{"compound": "bare Ru(0001) slab", "system": "reaction MoO2Cl2 → MoO2Cl2* (between the inhibitors) at a full inhibitor layer of butanethiol (bound by BuSH → C4H9S* + ½ H2; 5.7 per nm²), less one molecule per cell,, slab cell with a surface area of 1.57 nm²", "method": "optB88-vdW//r2SCAN+rVV10", "remark": "not checked against measurements; the adsorbed precursor is ionized, so this holds only at about one per cell; the top may be a constrained point on the way into the layer", "reaction barrier from the adsorbed state [eV]": 0.50}
{"compound": "ScAl3", "space_group": "Pm-3m, cubic", "system": "phosphorus trapped by the scandium vacancy, P adjacent to 8 Al and 1 Sc, including the cost of creating the Sc vacancy, relative to gas-phase P2 and pure scandium", "method": "RPBE on rescaled r2SCAN geometries", "remark": "not checked against measurements", "E_sol (no ZPE) [eV]": 1.95, "ΔE_sol (with r2SCAN ZPE correction) [eV]": 1.97}
{"compound": "amorphous InGaZnO4 (cooled at 270 K/ps)", "system": "O atom (of a hydroxyl; neighbours In at 2.18 Å (which has 5 O), In at 2.20 Å (5 O), Zn at 2.45 Å (4 O); H at 0.990 Å; 0.99 Å from the defect) at an O vacancy holding two H (charge +2; as one H on metal and a hydroxyl; the missing O was bonded to 2 In and 2 Ga; nearest metals Ga at 1.8 Å, In at 2.0 Å, Ga at 2.4 Å, In at 2.6 Å and In at 3.7 Å)", "method": "r2SCAN ΔSCF", "remark": "a learned potential made the glass; without the cell's charged background, about 0.2 eV higher per unit of positive charge", "core-electron binding energy shift ΔCEBE of O 1s from the O mean in the defect-free film [eV]": 1.45}
{"compound": "gaseous Zn(acac)2", "system": "name: bis(acetylacetonato)zinc", "method": "r2SCAN-D4//ωB97X-D3(BJ)", "remark": "not checked against measurements", "IP_vert [eV]": 7.78, "adiabatic ionisation potential (AIP) [eV]": 7.79, "adiabatic electron affinity (AEA) [eV]": 0.28, "vertical detachment energy (VDE) of the anion [eV]": 0.57}
{"compound": "amorphous SiO2 with 4.1 OH per nm²", "system": "RuO4 adsorbed on a full inhibitor layer of trimethoxy(propyl)silane (bound by Si(nPr)(OMe)3 + H* → SiC5H13O2* + CH4O; 2.8 per nm²), 1.45 nm² cell", "method": "rev-vdW-DF2//r2SCAN+rVV10", "remark": "not checked against measurements; one patch of a glass that a learned potential made; the slab has a lower form", "E_ads of the molecule (negative = bound) [eV]": -0.30}
{"compound": "(Mg, Ti)-codoped w-AlN with Mg on 8.33% and Ti on 8.33% of cation sites", "system": "(0001) thin film under -3% biaxial strain, one quasirandom Al40Mg4Ti4N48 supercell", "method": "r2SCAN+rVV10", "effective number of nearest neighbors of Al": 4.0, "average bond length of Al [Å]": 1.864, "effective number of nearest neighbors of Mg": 4.0, "average bond length of Mg [Å]": 2.006, "effective number of nearest neighbors of Ti": 4.0, "average bond length of Ti [Å]": 1.900}
{"compound": "stepped Mo(321) with one Mo atom at a depth of 2.3 Å replaced by W", "method": "r2SCAN+rVV10 on rescaled rev-vdW-DF2 geometries", "remark": "the same calculation in rev-vdW-DF2 missed its lab check on pure metals", "substitution energy E_sub (W on the Mo site, elemental solid reference states) [eV]": 0.00, "energy of segregation from the corresponding site 4.0 Å deep to this site (negative if favorable) [eV]": -0.01}
{"compound": "Cu", "space_group": "Fm-3m, cubic", "system": "pair of substitutional Ag and F atoms on the Cu sublattice, 108-site supercell, 2.80 Å apart, on lattice sites 2.53 Å apart, sharing no host neighbours", "method": "r2SCAN", "remark": "this method missed its lab check on indium's pairs in Cu and Ag", "pair binding energy (positive when binding is favorable) [eV]": 0.190}